{"formula": "Al2SSe2", "sg": "P-3m1", "xc": "r2SCAN+D3(BJ)", "formation energy [eV/atom]": -0.99}
{"formula": "Cd3ZnSeTe3", "sg": "P3m1", "xc": "LDA", "formation energy [eV/atom]": -0.39}
{"formula": "TiS2 (titanium disulphide)", "sg": "Pa-3", "experiment": "TiS2 (A (low-temperature solid), P-3m1): formation enthalpy = -1.4064 eV/atom (298 K)", "xc": "HSE06+D3(BJ)", "remark": "doubtful: it includes the strain energy of another functional's geometry", "formation energy [eV/atom]": -1.22}
{"formula": "Mg2Al2S2Se3", "sg": "P-3m1", "xc": "PET-OMAD-S (machine-learned potential)", "remark": "doubtful: it includes the strain energy of another functional's geometry", "formation energy [eV/atom]": -1.12}
{"formula": "VSb2S6", "sg": "R3", "xc": "rev-vdW-DF2", "formation energy [eV/atom]": -0.42}
{"formula": "N5Sc4Y", "sg": "I4/m", "xc": "PBEsol", "formation energy [eV/atom]": -2.01}
{"formula": "AlBaCuLuO5", "sg": "P4mm", "xc": "rSCAN", "remark": "doubtful: it includes the strain energy of another functional's geometry", "formation energy [eV/atom]": -2.86}
{"formula": "MgCdSe2", "sg": "I-42d", "xc": "HSE06", "formation energy [eV/atom]": -1.09}